First-principles data

At the RPBE//rev-vdW-DF2 level, IrCp(CO)2 adsorbed on Ir(111) precovered with 3.7 NH per nm² (1.61 nm² cell) (remark: the same calculation in rev-vdW-DF2 missed its lab check on clean surfaces; an adsorbate's ring lies on the surface, and has nearly left its metal; the layer has a lower arrangement that the search missed; the search may have missed a lower arrangement of the layer) shows an adsorption energy E_ads (negative = bound) of -0.63 eV and a ΔΔE_ads vs. clean surface (positive = weaker binding) of 0.74 eV.
According to rev-vdW-DF2, O2 adsorbed on CO-precovered Ru(0001) with 5.9 CO per nm² (1.02 nm² cell) (remark: this method missed its lab check on clean surfaces; an adsorbed state may be short-lived) has an adsorption energy E_ads (negative = bound) of -2.25 eV.
At the r2SCAN+rVV10//rev-vdW-DF2 level, SiH4* on Si-terminated C54-TiSi2(111) with 10.3 preadsorbed CH3* per nm² (1.36 nm² cell) (remark: the same calculation in rev-vdW-DF2 missed its lab check on clean surfaces; the surface itself rearranges; the layer has a lower arrangement that the search missed; may include a further rebuilding of the surface) shows an adsorption energy E_ads (negative = bound) of -0.22 eV.
At the r2SCAN+rVV10//rev-vdW-DF2 level, ring-closed CH(CH2CH3)CH2CH2CH2CH2 adsorbed on the aluminum-terminated (100) face of NiAl (remark: the same calculation in rev-vdW-DF2 missed its lab check) shows an adsorption energy E_ads (negative = bound) of -0.53 eV and a formation energy relative to CH4(g) and H2(g) of 4.74 eV.
According to r2SCAN+rVV10//rev-vdW-DF2, CH3 adsorbed on Mo(321) in the presence of 1.2 preadsorbed ethylbenzene molecules per nm² (1.67 nm² cell, PhEt: ethylbenzene) (remark: the same calculation in rev-vdW-DF2 missed its lab check on clean surfaces) has an adsorption energy E_ads (negative = bound) of -2.79 eV.
At the r2SCAN+rVV10//rev-vdW-DF2 level, Al(C2H5)3 adsorbed on Al-terminated γ-TiAl(110) precovered with 6.6 C2H5 per nm² (1.37 nm² cell) (remark: the same calculation in rev-vdW-DF2 missed its lab check on clean surfaces; the surface itself rearranges; an adsorbed state may be short-lived; may include a further rebuilding of the surface; the slab's lower magnetic state isn't used) shows an adsorption energy E_ads (negative = bound) of -0.69 eV.
At the r2SCAN+rVV10 level, NHMe2 adsorbed on the clean GaSb (110) surface (coverage 0.63 per nm², intact) (remark: this method missed its lab check) shows an adsorption energy (negative if bound) of -1.40 eV.
At the RPBE//rev-vdW-DF2 level, HF adsorbed on Si-terminated Mo3Si(110) precovered with 8.9 F per nm² (1.35 nm² cell) (remark: the same calculation in rev-vdW-DF2 missed its lab check on clean surfaces; the surface itself rearranges) shows an adsorption energy E_ads (negative = bound) of -0.40 eV.
According to r2SCAN+rVV10, EtOH adsorbed on AlN(0001), with OH on three in four of the top Al atoms and H2O on the rest (coverage 1.00 per nm², intact) (remark: not checked against measurements; the slab has an unscreened polarization field; the surface is metastable, as it has a lower form) has an adsorption energy (negative if bound) of -0.82 eV.
At the RPBE//rev-vdW-DF2 level, SiCl4(ads) on (Ni,Si)-terminated NiSi(111) with Cl preadsorbed at 6.9 nm⁻² (1.16 nm² cell) (remark: the same calculation in rev-vdW-DF2 missed its lab check on clean surfaces) shows an adsorption energy E_ads (negative = bound) of 0.26 eV and a ΔΔE_ads vs. clean surface (positive = weaker binding) of 0.02 eV.
According to RPBE//rev-vdW-DF2, SiH2Cl2 adsorbed on silicon-terminated PtSi(011) (lattice axes b < a < c) with a precoverage of 6.3 Cl per nm² (1.58 nm² cell) (remark: the same calculation in rev-vdW-DF2 missed its lab check on clean surfaces; the surface itself rearranges) has an adsorption energy E_ads (negative = bound) of 0.23 eV and a ΔΔE_ads vs. clean surface (positive = weaker binding) of 0.00 eV.
According to optB88-vdW//rev-vdW-DF2, SiH3CH3 on the Co/Si-terminated (100) facet of CoSi after preadsorption of 1.9 Cp rings per nm² (1.56 nm² cell) (remark: the same calculation in rev-vdW-DF2 missed its lab check on clean surfaces; it may split as it lands) has an adsorption energy E_ads (negative = bound) of -1.17 eV.
At the ωB97M-V//r2SCAN+rVV10 level, GaEt3 adsorbed on bare rutile TiO2(110) (coverage 0.87 per nm², intact) (remark: not checked against measurements; depends on the slab's thickness; at best metastable, as a reacted form is lower in r2SCAN+rVV10) shows an adsorption energy (negative if bound) of -1.37 eV.
At the rev-vdW-DF2//r2SCAN+rVV10 level, Ta(NtBu)(NEt2)3 adsorbed on fluorinated rutile SnO2(110), with 4.7 terminal F and 4.7 bridging F per nm² (coverage 0.58 per nm², intact) (remark: not checked against measurements; the gap nearly closes, so it's sensitive to the cell and method; depends on the slab's thickness) shows an adsorption energy (negative if bound) of -2.79 eV.
At the RPBE//rev-vdW-DF2 level, AlH2I adsorbed on Al-terminated Ni2Al3(10-11) (remark: the same calculation in rev-vdW-DF2 missed its lab check) shows an adsorption energy E_ads (negative = bound) of -1.93 eV and a formation energy referenced to solid Al and gas-phase HI and H2 of -2.05 eV.
According to optB88-vdW//rev-vdW-DF2, C2H6 on Al/Cu-terminated θ-CuAl2(101) (remark: the same calculation in rev-vdW-DF2 missed its lab check) has an adsorption energy E_ads (negative = bound) of -0.26 eV and a formation energy relative to CH4(g) and H2(g) of 0.46 eV.